Calculated properties

Calculations on a single F atom on free-standing monolayer h-BN with a four-atom hole (one N and its three neighbours) whose 6 edge atoms are each terminated by one H (position: landing site) with r2SCAN+rVV10 yield a highest harmonic vibrational frequency of the guest (sheet fixed) of 584 1/cm, an ω_harm of the guest (2nd highest mode, fixed sheet) of 270 1/cm and a harmonic frequency of the adsorbate's 3rd highest mode (substrate held fixed) of 240 1/cm.
Calculations on one He atom on free-standing graphene with a divacancy whose 4 rim atoms each carry one H (saddle-point configuration for penetration) with r2SCAN+rVV10 yield a highest harmonic vibrational frequency of the guest (sheet fixed) of 764 1/cm, an ω_harm of the guest (2nd highest mode, fixed sheet) of 739 1/cm and an imaginary wavenumber along the reaction path (frozen sheet) of 341 1/cm.